crystal; space group; case; functional; remark; result
copper substituting for gallium together with added hydrogen near the amorphous SiO2/amorphous InGaZnO4 interface; -; 2.8 Å into the amorphous InGaZnO4 from interface 1; r2SCAN; "one site in one model; one charge is only metastable; the glass itself may hold the carrier; involves a charge at which the stack's own anions bond to each other; not checked against measurements"; defect level (+2/+1) above E_V of a-InGaZnO4 -0.12 eV
interstitial O near the interface of Al2O3 on cation-terminated In0.5Ga0.5As(001); -; 3.0 Å into the In0.5Ga0.5As from interface 2, the lower cation-terminated (001) face of In0.5Ga0.5As against Al2O3, bonded to 1 As + 1 Ga at charge 0, bonded to 2 Al + 1 Ga at charge -2; HISS; "one site in one model; shallow levels aren't counted"; charge state stable throughout the band gap of In0.5Ga0.5As 0.00 e
Pd2Si; P-62m; Ru atom occupying a Pd lattice site (Ru_Pd), the lowest of the inequivalent sites; r2SCAN; -; "partial charge on ruthenium from Bader analysis -0.76 e; magnetic moment on the Ru atom 0 Bohr magnetons; trace of the relaxation volume tensor -0.3 Å^3; nearest Ru–Si separation 2.34 angstrom; nearest Ru–Pd separation 2.88 angstrom"
reaction Rh(EtCp)(chd)* → Rh(chd)* + (EtCp)* on Rh(111) precovered with 10.2 H per nm²; -; 1.57 nm² cell, chd: 1,3-cyclohexadiene; harmonic transition-state theory on r²SCAN+rVV10//rev-vdW-DF2; "the same calculation in rev-vdW-DF2 missed its lab check on clean surfaces' barriers; DFT didn't follow the whole path; the saddle is mainly another motion than the bond's breaking; the slab's lower magnetic state isn't used; may be too fast, as any rise to the separated fragments isn't counted"; "base-10 logarithm of the forward reaction rate constant in s⁻¹ at 200 °C 8.2; base-10 logarithm of the forward reaction rate constant in s⁻¹ at 300 °C 8.9; base-10 logarithm of the forward reaction rate constant in s⁻¹ at 400 °C 9.3"
free-standing (100) slab of tetragonal (P42/nmc) ZrO2 with 8 cation layers; -; indexed on a 3.6 × 3.6 × 5.2 Å cell, with 3 × (O added as a peroxide) on each face per 37 Å² cell; r²SCAN+rVV10; "not checked against measurements; it may have no barrier to the lower form; only metastable"; "out-of-plane distance between metal-ion layers 1 and 2, numbered from the termination with the higher vacuum level 1.681 angstrom; out-of-plane distance between metal-ion layers 2 and 3, numbered from the termination with the higher vacuum level 1.862 angstrom; out-of-plane distance between metal-ion layers 3 and 4, numbered from the termination with the higher vacuum level 1.791 angstrom; out-of-plane distance between metal-ion layers 4 and 5, numbered from the termination with the higher vacuum level 1.786 angstrom; out-of-plane distance between metal-ion layers 5 and 6, numbered from the termination with the higher vacuum level 1.818 angstrom; out-of-plane distance between metal-ion layers 6 and 7, numbered from the termination with the higher vacuum level 1.832 angstrom"
Hf–O bond cleavage in HfF3-OHf(OH)3 (a cluster model of HfO2) by H2O2 in aqueous solution with the reagent's O–O bond left intact; -; 3 further explicit waters, etchant at 1 mol/L, a path on which the metal first binds the new group; ωB97M-V/SMD//B3LYP-D4; "this method missed its lab check; the change with temperature is unreliable; the metal has fewer neighbors than in many solids, so may react far more easily than its film; the metal may hold too few waters; ωB97M-V's barriers on metals are below measured ones; forms with a further bridge, which can be much lower, were left out"; "ΔG‡ at 80 °C (maximum rise in G from the reactants or any prior minimum) 67.1 kJ/mol; log10 of the pseudo-first-order Eyring rate constant per bond in s⁻¹ at 80 °C and 1 mol/L etchant 2.9"
reaction Co(iPr-dad)2* → Co(CH3CH(CH3)NCHCNCH(CH3)CH3)(iPr-dad)* + H* on Si-terminated CoSi2(111) precovered with 16.1 Si per nm²; -; 1.49 nm² cell, iPr-dad: 1,4-diisopropyl-1,4-diazabutadiene; rev-vdW-DF2; the barrier may be too high, as the path starts above the reactants' lowest state; "TS C···H distance (bond cleavage) 1.49 angstrom; magnitude of the imaginary vibrational wavenumber at the saddle point, slab kept rigid 978 cm-1; net Bader charge of the adsorbate at the transition state -1.07 e; ZPE correction to E_a,fwd -0.19 eV"
complexation equilibrium [Ru(C2H4NO2)2(H2O)2]⁺ + C2H4NO2⁻ ⇄ [Ru(C2H4NO2)3] + 2 H2O in water; -; ligand, in any protonation state: glycinate; r²SCAN-D4/SMD//B3LYP-D4 with 12 explicit outer waters; "the same calculation in ωB97M-V/SMD missed its lab check; the method's mean absolute error on like measurements is 2.9 log units"; log₁₀ K_bind (25 °C) 8.0
wurtzite AlN; P63mc; S on N's site next to Zr on Al's site, charge 0, spin 1, about C3v symmetry, nucleus: S with 3 Al at 2.19 Å and 1 Zr at 2.43 Å, part of the defect, 2.43 Å from the atom with the most spin; r²SCAN on HSE06 geometries; the isotropic part lacks core polarization; "³³S Fermi contact hyperfine coupling -11.0 MHz; anisotropic ³³S hyperfine parameter b (A∥ = a + 2b) -0.54 MHz"
non-crystalline In–Ga–Zn oxide with [In]:[Ga]:[Zn] = 1:3:6; -; "O atom (bonded to 1 Ga and 2 Zn; 2.52 Å from the defect) at interstitial H (charge -1; as a hydroxyl; nearest metals Ga at 2.3 Å, Zn at 2.3 Å, Zn at 2.6 Å, Zn at 2.7 Å and Zn at 2.8 Å)"; r2SCAN; "not checked against measurements; a learned potential made the glass; metals trap two of the electrons, and in HSE06 such forms are almost never as stable as charge +1; without the cell's charged background, about 0.2 eV higher per unit of positive charge; with the core hole its sign may differ"; "initial-state O 1s core-level binding energy shift relative to the O average in the defect-free film -0.11 eV; initial-state ΔBE(O 1s) vs. the same atom without the defect -0.14 eV"
*HfH(NH)F → *HfH(NH) + *F on the Hf/N-terminated HfN(100) facet; -; -; optB88-vdW//rev-vdW-DF2; the same calculation in rev-vdW-DF2 missed its lab check; energy barrier for the surface reaction from the adsorbed initial state 1.22 eV
metathesis reaction AlH(C2H5)(CH3) + Zn(C2H5)2 → AlH(C2H5)2 + Zn(C2H5)(CH3) in the gas phase; -; -; collision-limit rate theory on PBE0-D3(BJ)//ωB97X-D3(BJ); "not checked against measurements; no saddle was found, and the real rate may be far lower"; "base-10 logarithm of an upper limit to the limiting high-pressure rate constant k_∞ in cm³ molecule⁻¹ s⁻¹ at 100 °C -9.8; base-10 logarithm of an upper limit to the limiting high-pressure rate constant k_∞ in cm³ molecule⁻¹ s⁻¹ at 200 °C -9.8; base-10 logarithm of an upper limit to the limiting high-pressure rate constant k_∞ in cm³ molecule⁻¹ s⁻¹ at 300 °C -9.8; base-10 logarithm of an upper limit to the limiting high-pressure rate constant k_∞ in cm³ molecule⁻¹ s⁻¹ at 400 °C -9.7"
lateral O diffusion within the coincidence-lattice interface of Ir(111) on Ti-terminated TiN(111); -; matched at 16:13 surface cells, rotated by 13.9°, TiN strained by 0.8% and 0.8%; r2SCAN; "this method missed its lab check; an idealized interface; metastable, as the host can rebuild around the defect"; relative stability of substitutional O (energy above the lowest-energy O state there) 0.45 eV
amorphous indium zinc oxide with an atomic In:Zn ratio of 1:5; -; Zn atom (bonded to 4 O at 2.00 to 2.15 Å), defect-free, quenched sample 6; r2SCAN; "such values missed their lab check; a learned potential made the glass"; "C_Q (e²qQ/h) of ⁶⁷Zn 14.8 MHz; asymmetry η_Q of the quadrupole coupling tensor 0.69"
amorphous Al2O3 on an amorphous InGaZnO4 substrate; -; "O atom (bonded to 1 H at 1.00 Å, 1 Ga at 1.90 Å and 1 Zn at 1.95 Å; bonded to the added H; 1.5 Å into the amorphous InGaZnO4 from the interface) at an O vacancy with added 2 H (charge +2; 1.7 Å into the amorphous InGaZnO4 from the interface) in a stack"; HSE06 ΔSCF; "atoms' shifts narrowly missed their lab check; one small model of the interface"; ΔE_B(O 1s) referenced to the average line position inside the a-InGaZnO4 layer without the defect 2.07 eV
a shorted capacitor of wurtzite AlN (0001) between Pt(111) electrodes; -; 8 cation planes thick, fcc Pt strained to fit the film, abrupt single-domain model, with 2/3 N added for each outermost cation at its top interface, polarized toward the top interface; PBEsol on r²SCAN+rVV10 geometries; "not checked against measurements; an electrode reconstructed"; out-of-plane internal field E_int in the film (positive if parallel to the polarization) -1.2 MV/cm
wurtzite-phase Al0.67Sc0.33N(0001) layer between two molybdenum (110) contacts held at the same potential; -; 8 cation planes thick, ordered alloy with zigzag chains of the rarer cation, bcc Mo strained to fit the film, abrupt single-domain model, with Ru in place of the metal of the electrode's first plane at its top interface, polarized away from the top interface; LDA on r²SCAN+rVV10 geometries; "not checked against measurements; an electrode reconstructed"; shift of the electron Schottky barrier at the upper interface relative to the unmodified interface 0.47 eV
non-crystalline In–Ga–Zn oxide with [In]:[Ga]:[Zn] = 1:1:2; -; "O atom (bonded to 2 In and 1 Zn; 2.88 Å from the defect) at two interstitial H from a split H2 (charge 0; as one H on metal and a hydroxyl; the metals nearest to either H are Zn at 1.6 Å, Zn at 2.5 Å, In at 2.6 Å, In at 2.6 Å and In at 2.8 Å)"; LAK on r²SCAN geometries; "such values missed their lab check; a learned potential made the glass"; ¹⁷O QCC (C_Q) 5.75 MHz
non-crystalline In–Ga–Zn oxide with [In]:[Ga]:[Zn] = 2:3:1; -; "H atom (of a hydroxyl; nearest O at 0.983 and 1.86 Å; its O has Ga at 1.88 Å (which has 4 O), In at 2.17 Å (5 O)) at an O vacancy holding two H (charge +2; as one H on metal and a hydroxyl; the missing O was bonded to 1 In and 2 Ga; nearest metals Ga at 1.9 Å, In at 1.9 Å, Ga at 3.1 Å, Ga at 3.2 Å and Ga at 3.6 Å)"; HSE06 on r²SCAN geometries; "such values missed their lab check, which had only other elements; a learned potential made the glass; includes a lasting rearrangement of the glass"; "²H NMR quadrupolar coupling parameter C_Q 0.240 MHz; asymmetry η_Q of the quadrupole coupling tensor 0.12"
a rearranged form of amorphous SiO2 with free OH, after adsorbing 1.4 HCl per nm²; -; 1.45 nm² cell; r²SCAN+rVV10; "a rebuilt layer, which a real surface needn't reach; one patch of a glass that a learned potential made"; "average Bader charge, before surface modification, on surface O atoms that receive 1 added H -1.68 e; average Bader charge on surface O atoms with 1 added H, after surface modification -1.45 e; ⟨d(O–Si)⟩ of the intact back bonds before modification for surface O bonded to 1 of the added H atoms 1.622 angstrom; mean bond distance from surface O carrying 1 added H to its back-bonded Si neighbors, intact bonds, after modification 1.610 angstrom"
cleavage of chlorine from surface-bound SiBrCl, with SiBr and Cl both staying adsorbed, on Mo5Si3(110) terminated by silicon; -; -; harmonic transition-state theory on RPBE//rev-vdW-DF2; -; "base-10 logarithm of the forward reaction rate constant in s⁻¹ at 200 °C 3.5; base-10 logarithm of the forward reaction rate constant in s⁻¹ at 300 °C 5.0; base-10 logarithm of the forward reaction rate constant in s⁻¹ at 400 °C 6.2; log10(k_rev/s⁻¹) at 300 °C, per site at unit coverages 3.1"
BaZrO3 (perovskite, 8 f.u. cell, 1 Ge in place of Zr); -; stress-free, space group Pm-3m; r²SCAN+rVV10; "not checked against measurements; its symmetry isn't settled"; "O character of the VBM 0.99; normalised weight w_Zr at the conduction band edge 0.88; normalised weight w_Ba at the conduction band edge 0.06; normalised weight w_O at the conduction band edge 0.05"
OH⁻-mediated Si–Ge bond scission in the SiGe model cluster SiH2(GeH3)-GeH3 in water; -; 2 further explicit waters, etchant at 1 mol/L, associative path; ωB97M-V/C-PCM//B3LYP-D4; "this method missed its lab check; the change with temperature is unreliable; ωB97M-V's barriers for Ge and SiGe are far above those from measured etch rates"; log10 of the pseudo-first-order Eyring rate constant per bond in s⁻¹ at 80 °C and 1 mol/L etchant 6.5
bare TiN(100); -; "surface Ti atom (bonded to 5 N and H; 0.1 Å below the adsorbate-free surface's top heavy atom; one of 3 alike) beside the adsorbed product of the step SiH3(NSi2H6) → SiH3* + NSi2H6*, coverage 0.86 per nm²"; r²SCAN on r²SCAN+rVV10 geometries; "the program warned about the relaxation's electronic state; the product may have lower forms"; "atoms-in-molecules (AIM) charge on Ti in the ground state 1.80 e; Bader atomic charge q(Ti) in the core-hole final state, hole charge counted 1.43 e; initial-state Ti 2p3/2 CLS range over like atoms (max − min) 0.08 eV"
bare anatase TiO2(101); -; "surface Ti atom (bonded to 5 O, and to N of the adsorbate; 0.4 Å below the adsorbate-free surface's top heavy atom) beside the adsorbed product of the step SiH3* → SiH2* + H* (earlier: SiH3(NiPr2) dissociates at its bond to NiPr2), coverage 0.86 per nm²"; r²SCAN ΔSCF on r²SCAN+rVV10 geometries; "its lab check passed, but had no case like this; its calibration, in a metal, may not carry over; the product may have lower forms; less sure for a transition metal in a compound"; Ti 2p3/2 BE (vs. E_vac of the adsorbate-free surface, one-point calibration to experiment) 462.73 eV
hydroxylated monoclinic HfO2 (001) facet with 7.6 μ-OH groups per nm²; -; "F atom (bonded to Mo; F-Mo 1.85 Å; one of 3 alike) of intact adsorbed MoF6, coverage 0.95 per nm²"; r²SCAN+rVV10; at best metastable, as a reacted form is lower; height relative to the topmost heavy atom of the surface before adsorption 3.4 angstrom
oxidation of the Ge-Ge bond in the GeH2(OH)-GeH3 cluster (a model for germanium) by H2O2 in the presence of HF in aqueous medium; -; 3 further explicit waters, etchant at 1 mol/L, its parts already together, multistep oxidation; PBE0-D3(BJ)/SMD//B3LYP-D4; "this method missed its lab check; ωB97M-V's barriers for Ge and SiGe are far above those from measured etch rates"; "ΔG‡ at 25 °C (maximum rise in G from the reactants or any prior minimum) 109.6 kJ/mol; log10 of the reaction rate per bond in 1/s from the Eyring equation at 25 °C with the preassociated etchant complex at 1 M -6.4"
bixbyite In2O3; Ia-3; Tc on In's site, on the In site with 6 O neighbours at a mean 2.19 Å, net spin 2 μB at charge +2 and 3 μB at charge +1, in a metastable form at charge +1; HSE06; such values missed their lab check; "Franck–Condon relaxation energy in charge state +2 after a vertical transition from charge state +1 1.07 eV; mean number of phonons emitted (Huang–Rhys factor) on relaxing in charge state +2 from the charge +1 geometry 25; effective phonon frequency ħΩ for charge state +2 in the +2/+1 configuration coordinate diagram 39 meV; Franck–Condon relaxation energy in charge state +1 after a vertical transition from charge state +2 1.20 eV; mean number of phonons emitted (Huang–Rhys factor) on relaxing in charge state +1 from the charge +2 geometry 29; effective phonon frequency ħΩ for charge state +1 in the +2/+1 configuration coordinate diagram 38 meV"
amorphous indium zinc oxide with an atomic In:Zn ratio of 1:2; -; "O atom (bonded to 3 In and 1 Zn; 3.06 Å from the defect) at an O vacancy holding two H (charge +2; as one H on metal and a hydroxyl; the missing O was bonded to 2 In and 2 Zn; nearest metals In at 2.1 Å, Zn at 2.1 Å, Zn at 2.4 Å, In at 2.8 Å and Zn at 3.0 Å)"; HSE06 on r²SCAN geometries; "such values missed their lab check; a learned potential made the glass"; ¹⁷O QCC (C_Q) -2.21 MHz
amorphous Si3N4 with surface NH2 (4.3 nm⁻²) and NH (4.3 nm⁻²); -; "band of the Si-N stretch of NH bonded to two Si (mixed with the Si-N stretch of NH2 bonded to Si; one mode per cell) at the reacting site before the step N-H* + Hf(NMe2)4 → N-Hf(NMe2)3* + HNMe2, 1.2 nm² cell"; r²SCAN+rVV10; "not checked against measurements; one small patch, and a learned potential made the glass"; IR intensity per cell from the dynamic dipole normal to the surface 2.5 km/mol
Ti2AlC; P63/mmc; Re migration by the vacancy mechanism, on Al's site, paired with a vacancy of Al; PBEsol on r²SCAN geometries; not checked against measurements; vacancy–solute binding energy, positive for attraction 0.20 eV
second transition state in the aqueous oxidation of the Si-Si bond of SiH2(OH)-SiH3 (a cluster model of silicon) by H2O2 with F⁻; -; "3 further explicit waters, etchant at 1 mol/L, its parts already together, multistep oxidation; at this point: 2 H transfers"; ωB97M-V/SMD//B3LYP-D4; -; "Si-Si Wiberg bond order (bond to the leaving group) 0.90; IAO partial charge of the central Si 0.89 e; q_IAO(leaving Si) 0.28 e"